Computed values

The Mo_La defect in 3R-LaCuO2 (1 in every 13 substituted) was studied in r2SCAN meta-GGA, where its net spin magnetic moment per cell equals 3.002 μ_B.
Within r2SCAN meta-GGA, the monoclinic SrMg2Bi2 (110) surface (C2/m) (film 9.0 angstroms in thickness) is found to have an E_vac − E_VBM of 4.55 eV.
monoclinic Ca3Hf2SnN6 (C2/m) was studied in r2SCAN meta-GGA, where its transverse acoustic velocity v_T in polycrystalline form equals 4.120 km s⁻¹ and its elastic Debye temperature θ_D equals 575.9 K.
Within mBJ, monoclinic BaSiS3 (C2/m) is found to have an optical absorption threshold at 10 per micron of 4.460 eV, a reflectance R at λ = 589 nm of 13.82 %, a n at 589 nm of 2.183, an absorption index k at 589 nm of 0.000, a n at 193 nm of 2.633 and an absorption index k at 193 nm of 1.175.